Calculated properties

A surface Rh atom (bonded to 9 Rh, and to Mg of the adsorbate; level with the adsorbate-free surface's top heavy atom; one of 3 alike) beside reacted MgCp2 (split into C5H5Mg (on Rh) and C5H5 (on Rh)) on Rh(111) (clean surface) (surface concentration Γ = 1.01 nm⁻²) was studied in r²SCAN on r²SCAN+rVV10 geometries (remark: other products may be lower), where its ground-state QTAIM charge of Rh equals -0.32 e and its Q<sub>Bader</sub> of Rh (final state, incl. core-hole charge) equals -0.39 e.